Al7GaN8 in Cm, no. 8, Be_Al, ordered alloy, Wyckoff position 4b, coordinated by 4 N at an average distance of 1.89 Å
functional: r²SCAN
Bader charge of the Be atom in charge state -1: 1.73 e

magnesium aluminate spinel, Be_Al
functional: r²SCAN
Bader charge of the Be atom in charge state -1: 1.79 e

Cu2O in Pn-3m, Be on Cu's site
functional: r²SCAN
Bader charge of the Be atom in charge state +1: 1.70 e
Bader charge of the Be atom in charge state -1: 1.69 e